compound & space group & system & theory & perpendicular strain ε$_⊥$ along the (0001) normal [%] \\
\hline
PdNi$_2$ & P$\bar{3}$m1 & +1.5% biaxial strain in the (0001) plane & DFT-PBEsol & -1.093 \\